Task: estimate the SOGGA result for Cd substituting for Zn in CoPdZnO4 in Imma (1 in 4).
Answer: density of states within about 0.4 eV of the Fermi level 0.383 states/eV per atom, spin polarisation near the Fermi level 0.91 %, net spin moment of the cell 1.964 μB and largest spin moment on one atom 0.298 μB

Q: What does DFT-r2SCAN give for AlIn4P2Sb3 in Imm2?
A: The hole mass (harmonic mean over directions) is 0.087 m_e.

Q: What does DFT-PBEsol give for Ir5Cr in P4/mmm?
A: The volume is 14 Å³ per atom.

Q: What does DFT-PBEsol give for a TaSrBa2O6(010) slab in C2/m (12.1 Å film)?
A: The work function is 5.3 eV.

Q: What does DFT-HSE06 give for CuPd2V in P4/mmm (remark: doubtful)?
A: The mean Fermi velocity is 4.761 10⁵ m/s.

Task: estimate the SCAN result for PbZr2SrBa2O9 in P-3m1 (remark: doubtful: the cell and its end members may not have kept one structure).
Answer: energy of mixing from Ba3Zr2PbO9 and Sr3Zr2PbO9 in the P-3m1 structure -0.224 meV/atom

Task: estimate the DFT-r2SCAN result for neutral B(i) in Ag2Pt5Mg in C2/m (32-atom cell).
Answer: density of states within about 0.4 eV of the Fermi level 0.582 states/eV per atom

Task: estimate the DFT-r2SCAN result for neutral V(Ta) (next to 4 Mo and 4 Ta) in MoTa3 in Fm-3m (32-atom cell).
Answer: density of states within about 0.4 eV of the Fermi level 0.977 states/eV per atom

Task: estimate the DFT (LDA) result for Sn3SiGe4C8 in Fmm2 (remark: doubtful: it includes the strain energy of another functional's geometry).
Answer: formation energy 0.5 eV per atom

Q: What does DFT-HSE06 give for a neutral Sb vacancy (site 1 of 4) in Ga5Al2Sb7 in P1 (28-atom cell)?
A: The theoretical gap between filled and empty levels is 0.000 eV.

Task: estimate the DFT-r2SCAN result for a sheet of Pt2TaS3Se3 in Cm (1 layer).
Answer: density of states within about 0.2 eV of the Fermi level 0.362 states/eV per atom

Q: What does PET-OMAD-S (machine-learned potential) give for GaPdRu2Sc4 in R-3m?
A: The formation energy is -0.7 eV per atom.

Task: estimate the DFT-PBEsol result for a (111) film of MoW (about 7 Å thick, with Ta for the outermost W).
Answer: density of states within about 0.2 eV of the Fermi level 0.738 states/eV per atom

Task: estimate the MACE-MPA-0 (machine-learned potential) result for Te4O9 in R-3 (remark: doubtful: it includes the strain energy of another functional's geometry).
Answer: formation energy -1.1 eV per atom

Task: estimate the BEEF-vdW result for neutral Au(Ca) in Ga4Au2YCa in Amm2 (32-atom cell, from the pure elements) (remark: doubtful: it includes the strain energy of another functional's geometry).
Answer: formation energy 2.0 eV

Q: What does DFT-HSE06 give for neutral N(i) in AlNiRh2 in P4/mmm (32-atom cell)?
A: The density of states within about 0.4 eV of the Fermi level is 0.605 states/eV per atom.

Task: estimate the HSE06+D3 result for a sheet of Sn3S3Se2Te in Cm (2 layers) (remark: doubtful).
Answer: ionization potential 6.1 eV

Q: What does PBEsol+DMFT give for Pt2CoHf in P4/mmm?
A: The largest lasting moment of a d shell in the paramagnet is 0.527 μB and the largest instantaneous moment of a d shell is 1.494 μB.

Q: What does DFT-r2SCAN give for Sn2MnZr6 in P-62m?
A: The formation energy is -0.4 eV per atom.

Q: What does DFT-PBEsol give for Ir(Co) (8-fold site) in Al8Cu2Co3 in Cmmm (1 in 6)?
A: The substitution energy is -0.9 eV.

Q: What does DFT-HSE06 give for Ni2ZrMg in Amm2?
A: The theoretical band gap is 0.0 eV.

Q: What does DFT-r2SCAN give for RuW3 in Pm-3n?
A: The lattice constant a is 4.980 Å.

Q: What does OFR2 give for Pd2B in Pnnm?
A: The density of states within about 0.4 eV of the Fermi level is 0.265 states/eV per atom.

Task: estimate the DFT-r2SCAN result for an InCu4Pd7(001) slab in P-1 (6.6 Å film).
Answer: work function 5.0 eV